First-principles data

## In2AlN2As (P3m1)
LAK results
DOS within ~0.4 eV of EF: 0.188 states/eV per atom